Calculated properties

## orthorhombic Pt4Rh3 (space group Immm, #71)
r²SCAN results
mean net atomic charge of Rh from Bader analysis: 0.21 e
mean net atomic charge of Pt from Bader analysis: -0.16 e

## tetragonal AtNpO (space group P4/nmm, #129)
r2SCAN+rVV10 results
mean net atomic charge of Np from Bader analysis: 1.99 e
mean net atomic charge of O from Bader analysis: -1.35 e
mean net atomic charge of At from Bader analysis: -0.63 e

## tetragonal LiO2Sc (space group I41/amd, #141)
r²SCAN results
mean net atomic charge of Li from Bader analysis: 0.90 e
mean net atomic charge of Sc from Bader analysis: 2.06 e
mean net atomic charge of O from Bader analysis: -1.48 e

## K2PtCl6-type Cl6HfRb2
r2SCAN+rVV10 results
mean net atomic charge of Rb from Bader analysis: 0.89 e
mean net atomic charge of Hf from Bader analysis: 2.49 e
mean net atomic charge of Cl from Bader analysis: -0.71 e

## hexagonal Cu2Ni12Si7 (space group P-6, #174)
r²SCAN results
mean net atomic charge of Ni from Bader analysis: -0.27 e
mean net atomic charge of Cu from Bader analysis: 0.14 e
mean net atomic charge of Si from Bader analysis: 0.42 e

## hexagonal CuIn3Zr5 (space group P-62m, #189)
r²SCAN results
mean net atomic charge of Zr from Bader analysis: 1.12 e
mean net atomic charge of Cu from Bader analysis: -1.16 e
mean net atomic charge of In from Bader analysis: -1.49 e

## SrNiCuSi2 (space group I-4m2)
r²SCAN results
mean net atomic charge of Sr from Bader analysis: 1.35 e
mean net atomic charge of Ni from Bader analysis: -0.43 e
mean net atomic charge of Cu from Bader analysis: -0.30 e
mean net atomic charge of Si from Bader analysis: -0.31 e

## triclinic C12H14Cu3N16O6 (space group P-1, #2)
r2SCAN+rVV10 results
mean net atomic charge of Cu from Bader analysis: 1.16 e
mean net atomic charge of C from Bader analysis: 0.67 e
mean net atomic charge of O from Bader analysis: -1.24 e
mean net atomic charge of N from Bader analysis: -0.48 e
mean net atomic charge of H from Bader analysis: 0.25 e

## monoclinic ordered Mg0.5Zn2.5Au2 (space group C2/m, #12)
r²SCAN results
mean net atomic charge of Mg from Bader analysis: 1.63 e
mean net atomic charge of Au from Bader analysis: -0.93 e
mean net atomic charge of Zn from Bader analysis: 0.42 e

## orthorhombic ClFeO (space group Pmmn, #59)
r2SCAN+U+rVV10 results
mean net atomic charge of Fe from Bader analysis: 1.85 e
mean net atomic charge of O from Bader analysis: -1.25 e
mean net atomic charge of Cl from Bader analysis: -0.59 e

## Cs2Mg2InCl7 (space group I4/mmm)
r2SCAN+rVV10 results
mean net atomic charge of Cs from Bader analysis: 0.86 e
mean net atomic charge of Mg from Bader analysis: 1.75 e
mean net atomic charge of In from Bader analysis: 0.84 e
mean net atomic charge of Cl from Bader analysis: -0.87 e

## orthorhombic CoCsHoSe3 (space group Cmcm, #63)
r2SCAN+rVV10 results
mean net atomic charge of Cs from Bader analysis: 0.81 e
mean net atomic charge of Ho from Bader analysis: 1.87 e
mean net atomic charge of Co from Bader analysis: 0.71 e
mean net atomic charge of Se from Bader analysis: -1.13 e